Simulation summary

We ran r2SCAN+SOC on Pd2AuSi4 (R-3m) (remark: doubtful: it includes the strain energy of another functional's geometry) and found that its ΔHf is -0.2 eV atom⁻¹.
When the (10-11) surface of Mo6Cr7 (R-3m) (8.2 Å film) is calculated with HISS, the N(E) within ~0.2 eV of EF is 0.553 states/eV per atom.